Simulation summary

In6TeO12 in R-3, rhombohedral, C substitutional on O, 18f (0.03, 0.18, 0.88) by DFT-HSE06 (remark: further charges may be stable) → (+4/+3) thermodynamic transition level above the valence band edge 2.65 eV, (+4/+3) thermodynamic transition level below the conduction band edge 0.22 eV, (+3/+2) thermodynamic transition level above the valence band edge 2.75 eV, (+3/+2) thermodynamic transition level below the conduction band edge 0.12 eV, (+2/+1) thermodynamic transition level above the valence band edge 2.81 eV, (+2/+1) thermodynamic transition level below the conduction band edge 0.06 eV
MgP2 in P43212, S on P's site, site 8b at 0.02 0.02 0.63 by r2SCAN with HSE06 band edges → (+1/0) thermodynamic transition level above the valence band edge 1.39 eV, (+1/0) thermodynamic transition level below the conduction band edge 0.76 eV, (0/−1) thermodynamic transition level above the valence band edge 1.47 eV, (0/−1) thermodynamic transition level below the conduction band edge 0.68 eV
AgBi2InS5 in Cmc21, S vacancy, site 4a at 0 0.43 0.93 by DFT-HSE06 → (+2/0) thermodynamic transition level above the valence band edge 0.87 eV, (+2/0) thermodynamic transition level below the conduction band edge 1.00 eV, (0/−2) thermodynamic transition level above the valence band edge 1.45 eV, (0/−2) thermodynamic transition level below the conduction band edge 0.41 eV
K3Ag3As2 in R-3m, rhombohedral, O substitutional on As by r2SCAN+rVV10 with HSE06 band edges → (+1/−1) thermodynamic transition level above the valence band edge 1.42 eV, (+1/−1) thermodynamic transition level below the conduction band edge 0.22 eV
Ta9VO25 in I-4, V vacancy by DFT-HSE06 (remark: further charges may be stable) → (+3/+2) thermodynamic transition level above the valence band edge 0.91 eV, (+3/+2) thermodynamic transition level below the conduction band edge 3.13 eV, (+2/+1) thermodynamic transition level above the valence band edge 1.99 eV, (+2/+1) thermodynamic transition level below the conduction band edge 2.05 eV, (+1/−1) thermodynamic transition level above the valence band edge 2.19 eV, (+1/−1) thermodynamic transition level below the conduction band edge 1.86 eV
24R-SiC, N substitutional on C, crystallographic site 3a located at 0, 0, 0.11 by DFT-HSE06 → (+1/0) thermodynamic transition level above the valence band edge 2.54 eV, (+1/0) thermodynamic transition level below the conduction band edge 0.07 eV [measured: SiC (4H, P63mc): defect level below the conduction band = 124 meV, or 0.124 eV (for N, donor, cubic site, photoluminescence); SiC (phase not stated): defect level below the conduction band = 0.085 eV (for N, donor)]
MgHgCd2Se4 in I-42m, tetragonal, missing Hg atom by DFT-HSE06 (remark: further charges may be stable) → (+2/0) thermodynamic transition level above the valence band edge 0.61 eV, (+2/0) thermodynamic transition level below the conduction band edge 0.99 eV, (0/−2) thermodynamic transition level above the valence band edge 0.79 eV, (0/−2) thermodynamic transition level below the conduction band edge 0.81 eV
CaIn2P2 in P63/mmc, hexagonal, Si substitutional on P by DFT-HSE06 → (0/−1) thermodynamic transition level above the valence band edge 0.01 eV, (0/−1) thermodynamic transition level below the conduction band edge 1.11 eV